Computed values

| formula | space group | case | method | remark | result |
|---|---|---|---|---|---|
| hydrolysis of the Si–Br bond in Si(SiH$_{3}$)$_{3}$–Br (a cluster model of halogen-etched silicon) in aqueous solution | - | etchant at 1 mol/L, no additional explicit waters, direct adduct-free path | LC-ωPBE-D3(BJ)/SMD//B3LYP-D4 | this method missed its lab check; rough, as its top isn't a saddle | effective activation Gibbs energy at 25 °C (maximum rise above the lowest preceding minimum, reactants included) 112.7 kJ mol⁻¹; log10 of the Eyring rate constant per bond (s⁻¹) in pure water at 25 °C -7.0 |
| Pd$_{2}$Al$_{3}$ | P$\bar{3}$m1, #164 | unsupported 0.84-nm-thick nanosheet with (11$\bar{2}$0) faces, made, conduction along [0001] at 300 K, 4 atomic planes thick | RPBE on rescaled r2SCAN geometries | not checked against measurements | width-normalized ballistic conductance 6.25 G₀/nm; ballistic conductance per unit cross-sectional area 0.566 ×10¹⁵ S/m²; ballistic conductance per unit area relative to bulk 1.24; relative conductivity σ/σ$_{bulk}$ (constant-τ approximation, same τ for both) 0.967 |
| amorphous oxide of In and Zn in the atomic ratio 1:3 | - | Zn atom (bonded to 4 O; 2.90 Å from the defect) at an O vacancy (charge 0; the missing O was bonded to 2 In and 2 Zn; nearest metals In at 1.5 Å, In at 2.0 Å, Zn at 2.5 Å, Zn at 2.9 Å and Zn at 3.0 Å) | r²SCAN | such values missed their lab check; a learned potential made the glass; includes a lasting rearrangement of the glass | nuclear quadrupole coupling constant C_Q of ⁶⁷Zn -16.5 MHz; electric field gradient asymmetry parameter 0.81 |
| aminated (001)-oriented monoclinic HfO$_{2}$ with surface densities of 3.8 nm⁻² for bridging NH$_{2}$ and 3.8 nm⁻² for bridging OH | - | surface Hf atom (bonded to 5 O and N, and to Cl of the adsorbate; 1.3 Å below the adsorbate-free surface's top heavy atom; one of 2 alike) beside intact adsorbed HfCl4, surface coverage 0.95 nm⁻² | r2SCAN ΔSCF on r2SCAN+rVV10 geometries | its lab check passed, but had no case like this; the surface is metastable, as it has a lower form; less sure for a transition metal in a compound | E$_{B}$(Hf 4f7/2) − E$_{B}$(substrate Hf 4f7/2) -0.24 eV; initial-state component of the Hf 4f7/2 binding energy shift with respect to the substrate line -0.36 eV; final-state (screening) contribution to the Hf 4f7/2 binding energy shift from the substrate line 0.12 eV |
| dissociation of gaseous GaCl$_{2}$(NiPr$_{2}$) into GaCl$_{2}$ and NiPr$_{2}$ | - | - | ωB97M-V//ωB97X-D3(BJ) | not checked against measurements | 0 K bond dissociation energy 3.14 eV |
| non-crystalline HfOF$_{2}$ | - | reaction Hf* + 4 F* + NH3(g) → Hf vacancy + HfF4(NH3)(g) at a top Hf atom (originally bonded to 6 F), 1.39 nm² slab cell | ωB97M-V//r2SCAN+rVV10 | not checked against measurements; one site of one small amorphous model | ΔE$_{rxn}$ per atom removed (overall reaction) 1.95 eV |
| amorphous Ga-Zn oxide (Ga:Zn = 5:1) | - | Ga atom (bonded to 5 O; 3.24 Å from the defect) at an O vacancy with one H 3.9 Å away (charge +1; as H on metal; the missing O was bonded to 3 Ga; the metals nearest to the vacant site are Ga at 1.8 Å, Ga at 2.1 Å, Ga at 2.4 Å, Ga at 2.9 Å and Ga at 3.2 Å) | LAK on r2SCAN geometries | such values missed their lab check; a learned potential made the glass | nuclear quadrupole coupling constant C_Q of ⁷¹Ga -14.7 MHz |
| MoC | P-6m2 | Zn migration by the vacancy mechanism, on Mo's site, paired with a vacancy of Mo | PBEsol on r2SCAN geometries | not checked against measurements; the host rearranges differently round the pair and the lone vacancy | solute–vacancy binding enthalpy at 0 K (positive when the pair is bound) 0.79 eV |
| H_i in a-In-Ga-Zn-O (In:Ga:Zn = 3:1:2) | - | mean over samples | DD-PBE0 + transition-state theory with r2SCAN prefactors | a learned potential made the glass; the activation energy is too high, to judge by measurements | log D (base 10, D in cm²/s) for the +1 charge state at 100 °C -17.6 |
| elementary step N$_{2}$O* ⟶ N$_{2}$* + O* on a Ru(0001) surface precovered with 4-isopropyltoluene at 0.6 nm⁻² | - | 1.59 nm² cell, cymene: p-cymene | harmonic transition-state theory on r2SCAN+rVV10//rev-vdW-DF2 | the same calculation in rev-vdW-DF2 missed its lab check on clean surfaces' barriers; any barrier to entering the layer is left out | log10(reaction probability per collision from the gas) at 300 °C, site blocking by the layer ignored 0.0 |
| 4H polytype SiC(11$\bar{2}$0), adsorbed H coverage 7.5 nm⁻² on the initially clean surface | - | 1.07 nm² slab cell | r2SCAN+rVV10 | - | number of broken back bonds per cell 0 |
| hydrogenated amorphous silicon carbide (SiC:H) with 42% H (modelled as Si40C44H60) | - | reaction Si-H + CH3OH → Si-OCH3 + H2 of one molecule with one Si-H bond, at one 1.49 Å bond picked for a low transition state, with the attacked Si bonded to 1 H and 3 C, and the leaving H to 1 Si | r2SCAN+rVV10 | this method missed its lab check on reaction energies; the glass is a bond-switching model | ΔG of reaction with the byproduct outgassed at 25 °C, 1 bar per gas -0.89 eV; ΔG of reaction with the byproduct outgassed at 400 °C, 1 bar per gas -0.69 eV; ΔG of reaction with the byproduct outgassed at 900 °C, 1 bar per gas -0.47 eV |
| corundum (alumina) | - | lithium dopant on an aluminum site (Li$_{Al}$), charge -1, spin 1/2, about C1 symmetry, nucleus: Al with 6 O at 1.86 to 1.95 Å, 1.92 Å from the atom with the most spin | DD-PBE0 on HSE06 geometries | - | quadrupole coupling constant C$_{Q}$(²⁷Al) 5.04 MHz; N↑ − N↓ in the atom's Voronoi cell -0.006 electrons |
| In vacancy near the Al$_{2}$O$_{3}$/As-terminated In$_{0.5}$Ga$_{0.5}$As(001) interface | - | interface 2 (lower, As-terminated In$_{0.5}$Ga$_{0.5}$As (001) vs Al$_{2}$O$_{3}$), 5.4 Å into In$_{0.5}$Ga$_{0.5}$As, site with 4 As bonds | HSE06 | one site in one model; the defect moves or rebonds away from this site | total spin magnetic moment (q = +3) 0.00 μB; shortest As···As separation across the vacancy, charge state +3 2.48 Å |
| ordered Hf$_{0.5}$Zr$_{0.5}$O$_{2}$ | Pc, #7 | pair made of an oxygen vacancy and a silicon dopant on a hafnium site (V$_{O}$–Si$_{Hf}$), polar orthorhombic phase, Hf and Zr in alternate (001) planes, charge +1, spin 1/2, on the O site with 2 Hf and 2 Zr at a mean 2.19 Å, about C1 symmetry, nucleus: O with 2 Zr at 2.05 to 2.10 Å and 1 Hf at 2.14 Å, 5.09 Å from the atom with the most spin | DD-PBE0 on HSE06 geometries | this charge is never the stable one | ¹⁷O isotropic hyperfine coupling constant -8.63 MHz; ¹⁷O dipolar hyperfine coupling T (A∥ = a$_{iso}$ + 2T) -2.02 MHz; ¹⁷O quadrupolar coupling constant C$_{Q}$ 1.75 MHz; N↑ − N↓ in the atom's Voronoi cell 0.013 electrons |
| alpha-quartz silica | - | pair made of a silicon vacancy and a sulfur dopant on an oxygen site (V$_{Si}$–S$_{O}$), charge -1, spin 1/2, about C1 symmetry, nucleus: Si with 4 O at 1.62 to 1.83 Å and 1 S at 2.26 Å, 2.26 Å from the atom with the most spin | HSE06 | this charge is never the stable one; the isotropic part lacks core polarization | ²⁹Si a$_{iso}$ 17.2 MHz; anisotropic HF interaction constant b for ²⁹Si (defined by A∥ = a + 2b) -1.09 MHz |
| gas-phase silylation NbH3Cp2 + Si2H6 → NbH2(SiH3)Cp2 + SiH4 | - | - | ωB97M-V//ωB97X-D3(BJ) | not checked against measurements | Δ$_{r}$H(298 K) -49.6 kJ mol⁻¹; free enthalpy of reaction Δ$_{r}$G at 100 °C and 1 bar -39.3 kJ mol⁻¹; free enthalpy of reaction Δ$_{r}$G at 200 °C and 1 bar -36.5 kJ mol⁻¹; free enthalpy of reaction Δ$_{r}$G at 300 °C and 1 bar -33.5 kJ mol⁻¹; free enthalpy of reaction Δ$_{r}$G at 400 °C and 1 bar -30.6 kJ mol⁻¹ |
| wurtzite ZnO | P63mc | K on Zn's site, charge 0, spin 1/2, about Cs symmetry, nucleus: Zn with 4 O at 1.96 to 1.99 Å, 3.34 Å from the atom with the most spin, mean of 2 alike | DD-PBE0 on HSE06 geometries | - | N↑ − N↓ in the atom's Voronoi cell -0.001 electrons |
| TiSi$_{2}$ (titanium disilicide) | Cmcm, #63 | V_Si–S complex, minimum-energy V_Si site, local environment of S: 8 Si, 4 Ti | r²SCAN | not checked against measurements; includes the vacancy's move to another kind of site | E$_{b}$ of interstitial S to the vacancy (no ZPE, E$_{b}$ > 0 for attraction) 4.71 eV; vacancy trapping energy of interstitial sulfur with zero-point correction (positive when trapping is favorable) 4.74 eV |
| pristine Al(110) after an uptake of 4.4 O atoms nm⁻² | - | recoil ejection of AlO from the surface, collective kick of the AlO unit (shared ligands in) along the surface normal, outward, 1 Al–Al, 3 Al–O and 1 O–Al bonds to the surface, Al at −0.94 Å relative to the highest atom, 0.90 nm² cell, 0 K | r²SCAN | - | length of its Al-Al bond to the surface (before the kick) 2.68 Å; ⟨d(Al-O)⟩ to the surface before the kick 1.81 Å; length of the O-Al bond anchoring it to the surface prior to recoil 1.71 Å; r(Al–O) within the group, before the kick 1.70 Å; net Bader charge on the group before the kick 0.83 e; q(Al) of the kicked atom (Bader partitioning, before recoil) 2.47 e |
| formation of GeH$_{2}$ClSiHCl$_{2}$ from SiHCl$_{3}$ and GeH$_{2}$ via gas-phase insertion | - | - | PBE0-D3(BJ)//ωB97X-D3(BJ) | the same calculation in ωB97M-V missed its lab check on activation energies | 298 K activation enthalpy for the singlet channel measured from the separated-reactant asymptote -9.3 kJ mol⁻¹ |
| wurtzite aluminum nitride | P6$_{3}$mc, #186 | pair made of a zirconium dopant on an aluminum site and a hafnium dopant on an aluminum site (Zr$_{Al}$–Hf$_{Al}$), energetically preferred configuration in each charge state | r²SCAN | not checked against measurements | lowest principal value of the elastic dipole tensor for q = +1, E$_{F}$ = E$_{VBM}$ (positive = expansive) 20.4 eV; second-largest principal value of the elastic dipole tensor P$_{ij}$ at q = +1 with the Fermi level at the valence band edge (positive sign for expansion) 24.0 eV; largest principal elastic dipole component, q = +1, Fermi level referenced to and set at the VBM (positive sign for lattice dilation) 25.8 eV |
| interstitial carbon close to the interface of Al$_{2}$O$_{3}$ with the (0001) face of 4H-SiC | - | 5.4 Å from interface 2 into the 4H-SiC, C-face (000$\bar{1}$) 4H-SiC in contact with Al$_{2}$O$_{3}$, 1×C + 2×Si bonds for Q = +2, 4×Si bonds for Q = -2 | HSE06 | one site in one model; its depth differs with its charge | total spin magnetic moment (q = -1) 1 μB; C–C bond length, the shortest bond of the C atom, in charge state -1 1.415 Å; atomic charge of C in the intrinsic atomic orbital basis, charge state -1 -0.87 e; largest Hirshfeld-projected spin on any one atom, an C atom, charge state -1 0.43 μB |
| bare CoSi2(111), ending in a Si-Co-Si trilayer | - | ordered monolayer of the carboxylic acid C5H10O2 (R-COOH → RCOO* + ½ H2, R = butyl), 3.28 molecules per nm², 2 per cell | rev-vdW-DF2 | not checked against measurements | monolayer formation energy per molecule from the uncoated substrate and the vapor (negative values favorable) -1.34 eV; reaction energy per unit area relative to the uncoated surface and gas-phase molecules (negative = favorable) -4.4 eV/nm²; work function of the surface without the monolayer 5.32 eV |